Relaxed structures from a DFT study of As on Ga's site next to Cu on Ga's site in GaAs (F-43m)

They can include metastable forms and reference structures, such as a clean host or a free molecule. Learned potentials proposed many of the starting structures, and made any amorphous part.

A periodic cell (As129CuGa126, charge +1, net moment 1 μB), relaxed in r2SCAN:
256
Lattice="-11.3357 11.3357 11.3357 11.3357 -11.3357 11.3357 11.3357 11.3357 -11.3357" pbc="T T T"
As 12.758 7.09 -7.09
As 9.913 9.914 -7.068
Ga 11.33 5.667 -5.667
Ga 8.488 8.488 -5.655
Ga 11.331 11.334 -5.651
Ga 8.503 14.164 -5.669
As 12.755 4.255 -4.255
As 18.41 4.258 -4.26
As 4.258 12.752 -4.259
As 7.079 4.248 -4.249
As 4.249 7.086 -4.249
As 9.916 7.081 -4.246
As 7.082 9.919 -4.248
As 12.749 9.919 -4.244
As 9.914 12.752 -4.246
Ga 11.337 2.837 -2.835
Ga 17.007 2.833 -2.826
Ga 8.496 5.664 -2.829
Ga 14.164 5.675 -2.835
Ga 5.664 8.501 -2.829
Ga 11.328 8.503 -2.827
Ga 2.839 11.335 -2.837
Ga 8.498 11.333 -2.828
Ga 5.673 14.164 -2.837
Ga 2.846 16.986 -2.843
As 4.235 4.239 -1.421
As 9.919 4.252 -1.416
As 15.58 4.26 -1.421
As 1.417 7.095 -1.418
As 7.077 7.079 -1.415
As 12.748 7.089 -1.414
As 4.252 9.921 -1.415
As 9.913 9.918 -1.411
As 1.42 12.749 -1.418
As 7.085 12.752 -1.414
As 4.255 15.579 -1.417
As 1.418 18.394 -1.419
Ga 19.779 2.845 -0.092
Ga 11.339 0.003 -0.004
Ga 2.841 2.845 0.043
Ga 8.506 2.834 0
Ga 14.17 2.837 -0.007
Ga 5.659 5.662 0.006
Ga 11.333 5.671 0.003
Ga 17.003 5.665 -0.006
Ga 2.834 8.509 0.003
Ga 8.494 8.5 0.007
Ga 14.166 8.502 0.003
Ga 0.001 11.335 0.002
Ga 5.669 11.335 0.005
Ga 11.33 11.339 0.005
Ga 2.839 14.16 0.001
Ga 0.004 16.979 0.005
Ga 2.854 19.809 -0.047
As 1.449 -1.434 1.45
As 7.091 -1.416 1.415
As 4.27 1.42 1.417
As 9.922 1.419 1.416
As 15.597 1.415 1.397
As 21.239 1.426 1.403
As 1.415 4.272 1.416
As 7.088 4.251 1.414
As 12.751 4.252 1.416
As -1.419 7.095 1.418
As 4.25 7.089 1.416
As 9.916 7.087 1.421
As 1.419 9.923 1.42
As 7.083 9.919 1.423
As 12.746 9.919 1.422
As -1.419 12.749 1.421
As 4.253 12.751 1.421
As 9.913 12.754 1.421
As 1.42 15.574 1.421
As -1.42 18.394 1.419
Ga 5.674 -2.829 2.829
Ga 11.338 -2.834 2.832
Ga 19.817 -0.056 2.835
Ga 8.507 0.004 2.833
Ga 14.176 -0.001 2.821
Ga 0.042 2.845 2.842
Ga 5.681 2.846 2.844
Ga 11.337 2.838 2.836
Ga 17 2.831 2.819
Ga 2.842 5.681 2.843
Ga 8.502 5.669 2.836
Ga 14.168 5.666 2.832
Ga 0.002 8.509 2.835
Ga 5.666 8.503 2.842
Ga 11.324 8.509 2.844
Ga -2.838 11.335 2.84
Ga 2.841 11.333 2.842
Ga 8.495 11.34 2.846
Ga 0 14.16 2.84
Ga 5.67 14.164 2.841
Ga -2.844 16.986 2.847
Ga 2.832 16.994 2.833
Ga 2.864 0.05 2.865
Ga -0.048 19.809 2.855
As 7.082 -4.245 4.247
As 4.248 -1.421 4.249
As 9.921 -1.414 4.247
As 15.587 -1.417 4.245
As 12.758 1.417 4.244
As 18.432 1.419 4.231
As -1.422 4.239 4.236
As 15.588 4.248 4.246
As 7.083 7.079 4.249
As 12.753 -4.252 4.253
As 1.416 1.42 4.271
As 7.089 1.418 4.252
As 4.251 4.251 4.252
As 9.919 4.257 4.257
As -4.25 7.086 4.25
As 1.416 7.089 4.251
As 12.746 7.085 4.25
As -1.416 9.921 4.253
As 4.259 9.922 4.26
As 9.901 9.918 4.267
As -4.26 12.752 4.259
As 1.42 12.751 4.254
As 7.079 12.753 4.263
As -1.418 15.579 4.256
As 4.25 15.588 4.251
Ga 5.664 -5.661 5.665
Ga 11.329 -5.671 5.668
Ga 16.996 -5.672 5.671
Ga 2.828 -2.829 5.675
Ga 8.501 -2.829 5.662
Ga 14.168 -2.834 5.667
Ga 5.669 0.008 5.67
Ga 11.339 0 5.664
Ga 17.009 -0.005 5.658
Ga 2.843 2.846 5.682
Ga 8.504 2.837 5.672
Ga 14.172 2.831 5.663
Ga 0.005 5.662 5.66
Ga 5.667 5.67 5.668
Ga 11.333 5.676 5.679
Ga -2.83 8.501 5.665
Ga 2.841 8.503 5.667
Ga 8.458 8.515 5.688
Ga 14.165 8.496 5.663
Ga 0.005 11.335 5.67
Ga 5.702 11.303 5.703
Ga 11.28 11.36 5.696
Ga -2.838 14.164 5.674
Ga 2.84 14.164 5.671
As 12.754 -7.088 7.097
As 4.246 -4.245 7.083
As 9.917 -4.244 7.081
As 7.082 -1.415 7.083
As 12.754 -1.414 7.082
As 4.251 1.418 7.09
As 9.921 1.417 7.083
As -4.25 4.248 7.08
As 12.752 4.247 7.082
As 1.413 4.251 7.089
As 7.086 4.254 7.087
As -1.416 7.079 7.078
As 4.248 7.079 7.084
As 9.907 7.102 7.095
As 15.585 7.081 7.079
As -4.249 9.919 7.083
As 1.422 9.919 7.084
As 12.726 9.913 7.073
As 7.143 9.957 7.144
As 9.834 12.738 7.125
As -1.415 12.752 7.086
As 4.262 12.753 7.08
Ga 8.484 -5.656 8.485
Ga 14.163 -5.66 8.504
Ga 5.661 -2.829 8.501
Ga 11.332 -2.828 8.498
Ga 2.832 0.004 8.508
Ga 8.5 0.001 8.501
Ga -0.001 2.834 8.507
Ga 5.671 2.837 8.505
Ga 11.339 2.828 8.503
Ga -2.83 5.664 8.497
Ga 2.835 5.669 8.502
Ga 8.505 5.668 8.506
Ga -5.656 8.488 8.489
Ga 0.006 8.5 8.495
Ga 5.687 8.515 8.459
Ga 11.351 8.491 8.522
Ga -2.828 11.333 8.499
Ga 2.845 11.34 8.496
Cu 8.493 11.339 8.492
Ga -5.67 14.164 8.504
As 9.829 9.958 9.83
As 7.124 12.737 9.834
As 9.913 -7.058 9.914
As 7.08 -4.244 9.918
As 4.246 -1.414 9.922
As 9.917 -1.413 9.918
As 1.415 1.419 9.923
As 7.082 1.417 9.921
As 9.918 4.244 9.919
As -1.417 4.252 9.92
As 4.256 4.257 9.92
As -4.247 7.081 9.917
As 1.42 7.087 9.917
As 7.094 7.102 9.908
As -7.069 9.914 9.914
As -1.412 9.918 9.914
As 4.267 9.918 9.902
As -4.247 12.752 9.915
As 1.42 12.754 9.914
Ga 11.329 -5.647 11.33
Ga 8.497 -2.828 11.333
Ga 5.663 0 11.34
Ga -2.836 2.837 11.338
Ga 2.835 2.838 11.337
Ga 8.502 2.829 11.34
Ga -5.668 5.667 11.331
Ga 0.002 5.671 11.334
Ga 5.678 5.676 11.334
Ga -2.828 8.503 11.329
Ga 2.843 8.509 11.325
Ga -5.652 11.334 11.332
As 11.318 11.284 11.319
Ga 5.695 11.36 11.28
Ga 8.521 8.491 11.352
As -1.415 7.089 12.749
As 4.249 7.085 12.747
As 1.421 9.919 12.747
As 7.072 9.913 12.727
As 7.096 -7.088 12.755
As 4.252 -4.252 12.754
As 7.081 -1.414 12.755
As 4.243 1.417 12.759
As 7.081 4.247 12.753
As -4.256 4.255 12.756
As 1.415 4.252 12.752
As -7.091 7.09 12.759
Ga 8.503 -5.66 14.164
Ga 5.666 -2.834 14.169
Ga 2.821 -0.001 14.176
Ga -0.008 2.837 14.171
Ga 5.662 2.831 14.173
Ga -2.836 5.675 14.165
Ga 2.831 5.666 14.169
Ga 5.662 8.496 14.165
As 4.244 -1.417 15.588
As 1.396 1.415 15.597
As 4.245 4.248 15.589
As -1.422 4.26 15.58
As 7.078 7.081 15.586
Ga 5.67 -5.672 16.997
Ga 5.657 -0.005 17.01
Ga -2.827 2.834 17.008
Ga 2.818 2.831 17.001
As 4.23 1.419 18.433
Ga 2.834 -0.056 19.818
Ga -0.093 2.845 19.78
As 1.403 1.426 21.24

A periodic cell (As129CuGa126), relaxed in r2SCAN:
256
Lattice="-11.3357 11.3357 11.3357 11.3357 -11.3357 11.3357 11.3357 11.3357 -11.3357" pbc="T T T"
As 12.759 7.087 -7.088
As 9.914 9.914 -7.069
Ga 11.332 5.664 -5.665
Ga 8.489 8.489 -5.657
Ga 11.333 11.332 -5.652
Ga 8.502 14.162 -5.671
As 12.757 4.252 -4.254
As 15.587 7.081 -4.251
As 7.086 15.583 -4.256
As 7.078 4.248 -4.249
As 4.25 7.086 -4.25
As 9.916 7.081 -4.246
As 7.082 9.919 -4.249
As 12.752 9.917 -4.244
As 9.915 12.752 -4.246
Ga 11.34 2.835 -2.834
Ga 17.015 2.817 -2.796
Ga 8.496 5.662 -2.829
Ga 14.164 5.672 -2.828
Ga 5.664 8.501 -2.831
Ga 11.328 8.503 -2.825
Ga 2.837 11.334 -2.838
Ga 8.498 11.333 -2.828
Ga 5.672 14.164 -2.836
Ga 2.843 16.992 -2.84
As 12.757 1.418 -1.42
As 4.233 4.237 -1.421
As 9.92 4.251 -1.416
As 15.577 4.258 -1.419
As 7.076 7.079 -1.415
As 12.747 7.089 -1.414
As 4.249 9.919 -1.416
As 9.912 9.919 -1.411
As 1.419 12.75 -1.419
As 7.084 12.752 -1.413
As 4.254 15.58 -1.418
Ga 19.748 2.828 -0.103
Ga 11.341 0.003 -0.003
Ga 17.009 0.059 -0.034
Ga 2.834 2.837 0.037
Ga 8.506 2.833 0
Ga 14.166 2.842 0.002
Ga 5.658 5.66 0.005
Ga 11.331 5.673 0.005
Ga 16.999 5.662 -0.002
Ga 2.829 8.503 0
Ga 8.493 8.5 0.008
Ga 14.166 8.503 0.004
Ga 0 11.334 0.001
Ga 5.668 11.332 0.006
Ga 2.839 14.16 0.002
Ga 0.003 16.988 0.004
Ga 5.669 17 -0.003
Ga 2.854 19.809 -0.044
As 7.091 -1.419 1.417
As 12.754 -1.417 1.415
As 4.269 1.419 1.418
As 9.922 1.419 1.418
As 15.572 1.418 1.421
As 21.234 1.424 1.395
As 1.413 4.267 1.414
As 7.089 4.251 1.414
As 12.747 4.255 1.419
As 4.25 7.088 1.416
As 9.916 7.089 1.421
As 1.419 9.921 1.42
As 7.084 9.92 1.424
As 12.75 9.919 1.42
As -1.419 12.75 1.42
As 4.253 12.751 1.422
As 9.915 12.754 1.422
As 1.419 15.577 1.42
As 7.081 15.588 1.422
As 1.452 -1.434 1.453
Ga 5.677 -2.835 2.834
Ga 11.338 -2.833 2.831
Ga 19.816 -0.057 2.829
Ga 8.508 0.003 2.835
Ga 14.162 0.006 2.835
Ga 0.036 2.837 2.835
Ga 5.68 2.846 2.843
Ga 11.333 2.842 2.84
Ga 16.992 2.836 2.822
Ga 2.839 5.678 2.84
Ga 8.499 5.673 2.837
Ga 14.164 5.67 2.835
Ga 0 8.503 2.83
Ga 5.667 8.503 2.843
Ga 11.323 8.515 2.845
Ga -2.839 11.334 2.838
Ga 2.843 11.33 2.844
Ga 0.001 14.16 2.84
Ga 5.676 14.158 2.847
Ga -2.841 16.992 2.844
Ga 2.836 16.99 2.837
Ga 2.866 0.046 2.867
Ga 8.499 11.338 2.85
Ga -0.045 19.809 2.855
As 15.584 -1.416 4.246
As 18.431 1.419 4.229
As -1.422 4.237 4.234
As 12.754 -4.252 4.252
As 4.252 -1.424 4.253
As 9.92 -1.417 4.25
As 1.417 1.419 4.27
As 7.089 1.419 4.254
As 12.746 1.419 4.255
As 4.252 4.254 4.253
As 9.917 4.26 4.258
As 15.585 4.251 4.25
As -4.251 7.086 4.251
As 1.415 7.088 4.25
As 7.087 7.084 4.25
As 12.746 7.087 4.25
As -1.417 9.919 4.25
As 4.263 9.924 4.264
As 9.914 9.923 4.267
As 1.421 12.751 4.254
As 7.087 12.752 4.268
As -1.418 15.58 4.255
As 4.253 15.583 4.254
Ga 16.999 -5.67 5.668
Ga 2.833 -2.835 5.678
Ga 8.502 -2.834 5.664
Ga 14.169 -2.833 5.666
Ga 5.671 0.006 5.672
Ga 11.332 0.002 5.67
Ga 17.008 -0.004 5.656
Ga 2.843 2.846 5.681
Ga 8.503 2.842 5.673
Ga 14.168 2.834 5.667
Ga 0.004 5.66 5.658
Ga 5.669 5.679 5.669
Ga 11.33 5.685 5.681
Ga 17.003 5.666 5.664
Ga -2.832 8.501 5.665
Ga 2.842 8.503 5.667
Ga 8.459 8.534 5.691
Ga 14.162 8.503 5.665
Ga 0.005 11.332 5.669
Ga 5.713 11.303 5.714
Ga -2.837 14.164 5.673
Ga 2.846 14.158 5.677
Ga 5.675 16.992 5.676
As 12.756 -7.09 7.095
As 9.916 -4.252 7.081
As 7.084 -1.419 7.084
As 12.752 -1.417 7.084
As 4.253 1.419 7.09
As 9.917 1.419 7.087
As 15.592 1.416 7.077
As 1.414 4.251 7.089
As 7.086 4.259 7.087
As 12.75 4.251 7.084
As -1.416 7.079 7.077
As 4.25 7.084 7.088
As 9.909 7.109 7.092
As 15.584 7.084 7.08
As -4.25 9.919 7.083
As 1.423 9.92 7.084
As 12.725 9.919 7.063
As 9.848 12.695 7.107
As -1.414 12.752 7.085
As 4.267 12.752 7.088
As 7.082 15.567 7.083
As 7.152 9.957 7.153
Ga 8.484 -5.67 8.485
Ga 14.162 -5.663 8.498
Ga 5.664 -2.834 8.503
Ga 11.33 -2.834 8.497
Ga 2.834 0.003 8.508
Ga 8.5 0.002 8.501
Ga -0.001 2.833 8.506
Ga 5.672 2.842 8.504
Ga 11.337 2.834 8.504
Ga -2.83 5.662 8.497
Ga 2.836 5.673 8.5
Ga 8.504 5.682 8.505
Ga -5.657 8.489 8.49
Ga 0.007 8.5 8.493
Ga 5.69 8.534 8.46
Ga 11.343 8.51 8.523
Ga -2.829 11.333 8.499
Ga 2.849 11.338 8.5
Cu 8.494 11.353 8.495
Ga -5.672 14.162 8.503
As 9.811 9.964 9.812
As 7.107 12.695 9.849
As 9.905 -7.084 9.906
As 7.08 -4.252 9.917
As 12.748 -4.249 9.917
As 4.249 -1.417 9.92
As 9.917 -1.417 9.918
As 1.417 1.419 9.923
As 7.086 1.419 9.918
As -1.417 4.251 9.921
As 4.257 4.26 9.918
As 9.917 4.251 9.918
As -4.247 7.081 9.917
As 1.42 7.089 9.917
As 7.091 7.109 9.91
As 12.752 7.066 9.914
As -7.07 9.914 9.915
As -1.412 9.919 9.913
As 4.266 9.923 9.915
As -4.247 12.752 9.916
Ga 11.318 -5.665 11.319
Ga 8.496 -2.834 11.331
Ga -0.004 0.003 11.342
Ga 5.669 0.002 11.333
Ga -2.835 2.835 11.34
Ga 2.839 2.842 11.334
Ga 8.503 2.834 11.338
Ga 0.004 5.673 11.331
Ga 5.681 5.685 11.331
Ga -2.826 8.503 11.328
Ga 2.844 8.515 11.324
Ga 8.522 8.51 11.344
Ga -5.653 11.332 11.334
As 11.312 11.276 11.313
As 9.916 -4.249 12.749
As 4.254 1.419 12.747
As 1.418 4.255 12.747
As -1.415 7.089 12.747
As 4.249 7.087 12.747
As 7.062 9.919 12.725
As 7.094 -7.09 12.757
As 4.251 -4.252 12.755
As 7.083 -1.417 12.752
As 7.083 4.251 12.751
As -7.089 7.087 12.76
As 9.913 7.066 12.753
Ga 8.497 -5.663 14.163
Ga 5.665 -2.833 14.17
Ga 2.834 0.006 14.163
Ga 0.001 2.842 14.167
Ga 5.666 2.834 14.168
Ga -2.829 5.672 14.165
Ga 2.834 5.67 14.165
Ga 5.664 8.503 14.162
As 4.245 -1.416 15.585
As 1.421 1.418 15.573
As 7.076 1.416 15.593
As -1.42 4.258 15.578
As 4.25 4.251 15.586
As -4.252 7.081 15.587
As 7.079 7.084 15.585
Ga 5.655 -0.004 17.009
Ga -0.035 0.059 17.009
Ga -2.797 2.817 17.016
Ga 2.821 2.836 16.993
Ga -0.003 5.662 17
As 4.228 1.419 18.432
Ga -0.104 2.828 19.749
Ga 2.828 -0.057 19.817
As 1.394 1.424 21.235

A periodic cell (As129CuGa126, charge -1, net moment 1 μB), relaxed in r2SCAN:
256
Lattice="-11.3357 11.3357 11.3357 11.3357 -11.3357 11.3357 11.3357 11.3357 -11.3357" pbc="T T T"
As 12.76 7.07 -7.071
As 9.915 9.916 -7.082
Ga 11.337 5.654 -5.655
Ga 8.497 8.495 -5.665
Ga 11.332 11.331 -5.663
Ga 8.498 14.166 -5.67
As 7.083 4.25 -4.252
As 4.254 7.089 -4.252
As 7.084 9.92 -4.251
As 9.915 12.751 -4.25
As 7.083 15.585 -4.252
As 9.918 7.082 -4.249
As 15.589 7.078 -4.248
As 12.752 9.917 -4.248
Ga 11.34 2.829 -2.828
Ga 17.022 2.81 -2.79
Ga 8.499 5.665 -2.831
Ga 14.166 5.669 -2.825
Ga 5.668 8.503 -2.833
Ga 11.33 8.503 -2.829
Ga 2.831 11.334 -2.832
Ga 8.499 11.334 -2.831
Ga 5.67 14.164 -2.833
Ga 2.839 16.995 -2.834
As 12.76 1.415 -1.417
As 4.246 4.249 -1.422
As 9.919 4.25 -1.416
As 15.579 4.256 -1.417
As 7.083 7.084 -1.415
As 12.746 7.089 -1.415
As 4.249 9.917 -1.415
As 9.916 9.921 -1.413
As 7.085 12.75 -1.413
As 1.415 12.752 -1.416
As 4.255 15.58 -1.415
As 1.42 18.405 -1.419
Ga 19.741 2.835 -0.07
Ga 11.341 0.004 -0.002
Ga 17.019 0.058 -0.034
Ga 2.83 2.834 0.002
Ga 8.502 2.832 -0.001
Ga 14.169 2.841 0.004
Ga 5.664 5.665 0
Ga 11.33 5.673 0.006
Ga 16.989 5.67 0.003
Ga 2.829 8.498 -0.001
Ga 8.497 8.503 0.007
Ga 14.161 8.507 0.004
Ga -0.001 11.332 0
Ga 5.668 11.331 0.007
Ga 2.839 14.162 0.004
Ga 0.005 16.994 0.006
Ga 5.68 16.989 0.002
Ga 2.86 19.798 -0.02
As 7.087 -1.419 1.417
As 4.251 1.413 1.412
As 9.92 1.418 1.417
As 15.576 1.418 1.422
As 21.17 1.463 1.437
As 1.407 4.25 1.408
As 7.084 4.247 1.414
As 12.746 4.254 1.42
As 4.247 7.082 1.415
As 9.915 7.088 1.422
As 1.416 9.918 1.416
As 7.083 9.918 1.425
As 12.747 9.921 1.422
As 4.254 12.749 1.423
As -1.416 12.752 1.416
As 9.918 12.75 1.425
As 1.421 15.578 1.421
As 7.09 15.578 1.423
As -1.419 18.405 1.421
As 1.479 21.178 1.479
Ga 5.677 -2.839 2.838
Ga 8.504 0.002 2.835
Ga 14.165 0.007 2.835
Ga 19.803 -0.031 2.838
Ga 0.001 2.834 2.831
Ga 5.667 2.835 2.834
Ga 11.331 2.84 2.84
Ga 16.991 2.839 2.828
Ga 2.83 5.664 2.831
Ga 8.494 5.669 2.836
Ga 14.161 5.673 2.838
Ga -0.002 8.498 2.83
Ga 5.663 8.498 2.841
Ga 11.32 8.516 2.849
Ga -2.833 11.334 2.832
Ga 2.838 11.326 2.839
Ga 0.003 14.162 2.84
Ga 5.68 14.153 2.85
Ga -2.835 16.995 2.84
Ga 2.84 16.99 2.841
Ga 2.855 0.01 2.856
Ga 8.5 11.335 2.854
Ga -0.021 19.798 2.861
As 12.755 -4.245 4.243
As 9.919 -1.418 4.25
As 15.586 -1.415 4.246
As -1.423 4.249 4.246
As 4.248 4.249 4.249
As 1.415 7.082 4.248
As 7.086 7.083 4.25
As 4.26 -1.423 4.261
As 1.411 1.413 4.252
As 7.085 1.418 4.252
As 12.746 1.418 4.255
As 18.411 1.42 4.25
As 9.917 4.259 4.256
As 15.581 4.254 4.254
As -4.253 7.089 4.254
As 12.745 7.089 4.253
As -1.416 9.917 4.25
As 4.255 9.921 4.256
As 9.913 9.922 4.272
As 1.422 12.749 4.254
As 7.087 12.748 4.272
As -1.416 15.58 4.256
As 4.256 15.578 4.257
Ga 17.003 -5.666 5.665
Ga 2.837 -2.839 5.677
Ga 8.504 -2.838 5.668
Ga 14.171 -2.831 5.663
Ga 5.675 0.001 5.676
Ga 11.331 0.001 5.67
Ga 16.997 0 5.668
Ga 2.833 2.835 5.668
Ga 8.499 2.842 5.671
Ga 14.164 2.836 5.67
Ga -0.001 5.665 5.664
Ga 5.664 5.675 5.665
Ga 11.324 5.686 5.683
Ga 17 5.669 5.668
Ga -2.834 8.503 5.668
Ga 2.841 8.498 5.664
Ga 8.452 8.535 5.698
Ga 14.156 8.509 5.672
Ga 0.006 11.331 5.669
Ga 5.708 11.29 5.708
Ga -2.833 14.164 5.671
Ga 2.849 14.153 5.681
Ga 5.679 16.987 5.68
As 12.76 -7.073 7.077
As 9.917 -4.256 7.082
As 7.088 -1.42 7.088
As 12.751 -1.418 7.084
As 4.251 1.418 7.085
As 9.916 1.419 7.086
As 15.582 1.417 7.086
As 1.413 4.247 7.085
As 7.086 4.261 7.086
As 12.748 4.253 7.085
As -1.416 7.084 7.084
As 4.249 7.083 7.087
As 9.913 7.111 7.092
As 15.582 7.086 7.083
As -4.252 9.919 7.084
As 1.424 9.918 7.084
As 12.727 9.922 7.072
As 7.148 9.967 7.149
As -1.414 12.75 7.086
As 4.271 12.748 7.088
As 9.856 12.7 7.119
As 1.423 15.578 7.09
As 7.085 15.563 7.086
Ga 8.492 -5.681 8.492
Ga 14.167 -5.663 8.494
Ga 5.667 -2.838 8.505
Ga 11.331 -2.838 8.497
Ga 2.834 0.002 8.504
Ga 8.503 0 8.503
Ga -0.001 2.832 8.502
Ga 5.67 2.842 8.5
Ga 11.334 2.836 8.504
Ga -2.832 5.665 8.5
Ga 2.835 5.669 8.495
Ga 8.503 5.689 8.504
Ga -5.666 8.495 8.497
Ga 0.007 8.503 8.497
Ga 5.697 8.535 8.453
Ga 11.333 8.52 8.538
Ga -2.832 11.334 8.5
Ga 2.854 11.335 8.501
Cu 8.494 11.359 8.494
Ga -5.671 14.166 8.499
As 9.817 9.958 9.818
As 9.908 -7.098 9.909
As 7.082 -4.256 9.918
As 12.748 -4.254 9.917
As 4.249 -1.418 9.919
As 9.918 -1.42 9.919
As 1.417 1.418 9.92
As 7.086 1.419 9.916
As -1.417 4.25 9.92
As 4.256 4.259 9.917
As 9.917 4.254 9.917
As -4.249 7.082 9.918
As 1.422 7.088 9.916
As 7.091 7.111 9.914
As -7.082 9.915 9.916
As -1.413 9.921 9.916
As 4.271 9.922 9.914
As 7.119 12.7 9.857
As -4.251 12.751 9.916
Ga 11.317 -5.677 11.318
Ga 8.496 -2.838 11.332
Ga -0.002 0.004 11.342
Ga 5.67 0.001 11.332
Ga -2.829 2.829 11.341
Ga 2.839 2.84 11.332
Ga 8.504 2.836 11.335
Ga 0.005 5.673 11.331
Ga 5.682 5.686 11.325
Ga -2.83 8.503 11.33
Ga 2.848 8.516 11.32
Ga 8.537 8.52 11.333
Ga -5.664 11.331 11.333
As 11.32 11.295 11.321
As 9.916 -4.254 12.749
As 4.255 1.418 12.746
As 1.419 4.254 12.747
As 7.085 4.253 12.749
As -1.416 7.089 12.747
As 4.253 7.089 12.745
As 1.421 9.921 12.748
As 7.071 9.922 12.728
As 7.076 -7.073 12.76
As 4.243 -4.245 12.756
As 7.083 -1.418 12.751
As -7.071 7.07 12.76
Ga 8.493 -5.663 14.168
Ga 5.662 -2.831 14.171
Ga 2.834 0.007 14.165
Ga 0.003 2.841 14.17
Ga 5.669 2.836 14.164
Ga -2.826 5.669 14.166
Ga 2.838 5.673 14.161
Ga 0.004 8.507 14.162
Ga 5.671 8.509 14.157
As 4.246 -1.415 15.587
As 1.421 1.418 15.577
As 7.086 1.417 15.583
As -1.418 4.257 15.579
As 4.253 4.254 15.581
As -4.249 7.078 15.59
As 7.082 7.086 15.582
Ga 5.667 0 16.998
Ga -0.035 0.058 17.02
Ga -2.791 2.81 17.023
Ga 2.827 2.839 16.992
Ga 0.002 5.67 16.99
As 4.249 1.42 18.412
Ga -0.071 2.835 19.742
Ga 2.838 -0.031 19.804
As 1.437 1.463 21.171
